Computed values

crystal, case, theory, remark, 6th shortest Be···Si contact distance among Si atoms adjacent to Be or to its initial position [Å], longitudinal spring constant between beryllium and its 6th nearest silicon atom among the neighbors of its relaxed and initial positions [eV/Å²], 7th shortest Be···Si contact distance among Si atoms adjacent to Be or to its initial position [Å], longitudinal spring constant between beryllium and its 7th nearest silicon atom among the neighbors of its relaxed and initial positions [eV/Å²]
4H-CSi, "Be dopant on a C site, polytype 4H, site C(k), defect charge +4, Be off-site after relaxation, similar to interstitial + adjacent vacancy", GGA-PBEsol, "from a small supercell, whose images affect the defect strongly", 2.40, 2.7, 4.00, 1.0